{"compound": "Ca2Mn2(CN2)N2", "space_group": "R-3m", "method": "r²SCAN+rVV10", "V/N [Å³ per atom]": 13}
{"compound": "YNi4Si", "space_group": "P6/mmm", "method": "r²SCAN", "enthalpy of formation [eV atom⁻¹]": -0.5}
{"compound": "CaMn2Pt2", "space_group": "#139", "method": "r²SCAN", "total magnetic moment per atom [μB per atom]": 0.0}
{"compound": "BaThAs2", "space_group": "#194", "method": "r²SCAN+rVV10", "mass density [g/cm³]": 6.85, "cohesive energy (E_coh) [eV atom⁻¹]": 5.26}
{"compound": "SbSeI", "space_group": "#62", "method": "r²SCAN+D4", "enthalpy of formation [eV atom⁻¹]": -0.3, "measured": "formation enthalpy = -22.3 kcal/mol (vapour pressure measurement)"}
{"compound": "β′-NdMg7", "space_group": "#59", "method": "GGA-PBE", "enthalpy of formation [eV atom⁻¹]": -0.1}
{"compound": "stannite-type Cu2MnSnS4", "method": "GGA-PBE", "V/N [Å³ per atom]": 21}
{"compound": "LuAlO3", "space_group": "#161", "method": "r²SCAN", "enthalpy of formation [eV atom⁻¹]": -3.6}
{"compound": "Mn3Co3SiAs2", "space_group": "#189", "method": "GGA-PBE", "enthalpy of formation [eV atom⁻¹]": -0.3}
{"compound": "LuHf4Ga4As", "space_group": "#59", "method": "r²SCAN", "V/N [Å³ per atom]": 19}
{"compound": "Ca2MgPd2", "space_group": "#71", "method": "r²SCAN", "enthalpy of formation [eV atom⁻¹]": -0.7}
{"compound": "CsCl-type ScRu", "method": "r²SCAN", "mass density [g/cm³]": 7.45, "cohesive energy (E_coh) [eV atom⁻¹]": 5.72, "density of states at the Fermi level [per eV per atom]": 0.76, "measured": "density = 7.4 g/cm³ (B2)"}
{"compound": "CsMgSb", "space_group": "#129", "method": "r²SCAN", "total magnetic moment per atom [μB per atom]": 0.0}
{"compound": "Cs4CdSb2", "space_group": "#194", "method": "GGA-PBE", "enthalpy of formation [eV atom⁻¹]": -0.4}
{"compound": "MnCu3Ge", "space_group": "#129", "method": "GGA-PBE", "total magnetic moment per atom [μB per atom]": 0.0}
{"compound": "BaCO2F2", "space_group": "C2/m", "method": "r²SCAN", "calculated E_g [eV]": 6.0}